DFT results

reaction Rh(hfac)(CO)2* → Rh(CO)2* + hfac* on Rh(211) precovered with 10.1 H per nm², 1.78 nm² cell, hfac: hexafluoroacetylacetonate
functional: r²SCAN+rVV10//rev-vdW-DF2
remark: the same calculation in rev-vdW-DF2 missed its lab check on clean surfaces' barriers; the barrier may be far too high, as the path may not begin at the reactant's lowest pose; DFT didn't follow the whole path; the slab's lower magnetic state isn't used
forward activation barrier from the adsorbed reactant: 1.17 eV
transition-state energy relative to the gas-phase reactant: -2.69 eV